{"formula": "ordered Sn₀.₅Ge₀.₅", "sg": "P6̄m2, No. 187", "xc": "GGA-PBEsol", "density of states within about 0.2 eV of the Fermi level [states/eV per atom]": 0.053}
{"formula": "delafossite PtCoO₂", "case": "at a pressure of 10 GPa", "xc": "r²SCAN", "density of states within about 0.2 eV of the Fermi level [states/eV per atom]": 0.124}
{"formula": "AuGeTe4", "sg": "C2/m", "case": "-2.4% biaxial strain in the (010) plane", "xc": "GGA-PBEsol", "density of states within about 0.2 eV of the Fermi level [states/eV per atom]": 0.522, "energy relative to the unstrained cell [meV/atom]": 9.319, "mean in-plane stress, positive in tension [GPa]": -2.531}
{"formula": "SmBi₂O₄Cl", "sg": "P4/mmm, No. 123", "xc": "LDA", "density of states within about 0.2 eV of the Fermi level [states/eV per atom]": 1.045, "spin polarisation near the Fermi level [%]": 99.51, "largest spin moment on one atom [μB]": 5.074}
{"formula": "Mo₂VRh", "sg": "P4/mmm, No. 123", "xc": "HSE", "density of states within about 0.2 eV of the Fermi level [states/eV per atom]": 0.762, "mean Fermi velocity [10⁵ m/s]": 3.839}
{"formula": "Sr2Cu2CdO2Se2", "sg": "I4/mmm", "case": "on the lattice of Sr2Cu2ZnO2Se2", "xc": "r2SCAN+rVV10", "density of states within about 0.2 eV of the Fermi level [states/eV per atom]": 0.017}
{"formula": "La₂Ge₂Te", "sg": "R3̄m, No. 166", "xc": "r²SCAN", "density of states within about 0.2 eV of the Fermi level [states/eV per atom]": 0.380, "Drude plasma energy (mean over directions) [eV]": 3.301, "Drude plasma energy (in the basal plane) [eV]": 3.898, "Drude plasma energy (along c) [eV]": 1.514, "resistivity times mean free path, ρλ (mean over directions) [10⁻¹⁶ Ω m²]": 26.50, "resistivity times mean free path, ρλ (in the basal plane) [10⁻¹⁶ Ω m²]": 19.76}
{"formula": "ZrWCoSi₂", "sg": "I4̄m2, No. 119", "case": "under biaxial strain of +3% in the (110) plane, other dimensions fixed", "xc": "r²SCAN", "density of states within about 0.2 eV of the Fermi level [states/eV per atom]": 0.580, "spin polarisation near the Fermi level [%]": -15.73, "largest spin moment on one atom [μB]": 1.707, "energy relative to the unstrained cell [meV/atom]": 35.17, "mean in-plane stress, positive in tension [GPa]": 11.44}
{"formula": "Sc₃Se₂S", "sg": "Immm, No. 71", "case": "+2% axial strain in the [001] direction", "xc": "BLYP", "density of states within about 0.2 eV of the Fermi level [states/eV per atom]": 0.576}
{"formula": "Mo₃Bi", "sg": "Pm3̄n, No. 223", "xc": "HSEsol", "remark": "doubtful", "density of states within about 0.2 eV of the Fermi level [states/eV per atom]": 0.447}
{"formula": "YNi₂GeAs", "sg": "I4mm, No. 107", "case": "with the lattice vectors of YNi₂GeP", "xc": "LDA", "density of states within about 0.2 eV of the Fermi level [states/eV per atom]": 0.415}
{"formula": "ScPtLi2", "sg": "P4/mmm", "case": "at 10 GPa", "xc": "GGA-PBEsol", "density of states within about 0.2 eV of the Fermi level [states/eV per atom]": 0.545, "mean Fermi velocity [10⁵ m/s]": 4.375}
{"formula": "Ba2NiGe", "sg": "R3m", "case": "on the lattice of Ba2PdGe", "xc": "optB86b-vdW", "density of states within about 0.2 eV of the Fermi level [states/eV per atom]": 0.912, "mean Fermi velocity [10⁵ m/s]": 2.334}
{"formula": "CoZn₂", "sg": "P3̄m1, No. 164", "xc": "r2SCAN+SOC", "density of states within about 0.2 eV of the Fermi level [states/eV per atom]": 0.669, "largest spin moment on one atom [μB]": 1.818, "largest orbital moment on one atom, in size [μB]": 0.066}
{"formula": "Ag₂HOCl", "sg": "P4mm, No. 99", "xc": "optB88-vdW", "density of states within about 0.2 eV of the Fermi level [states/eV per atom]": 0.066}
{"formula": "CuAuSn", "sg": "I4/mmm, No. 139", "case": "ε_biax = +1.5% in the (001) plane", "xc": "LDA", "density of states within about 0.2 eV of the Fermi level [states/eV per atom]": 0.290, "mean in-plane stress, positive in tension [GPa]": 1.504}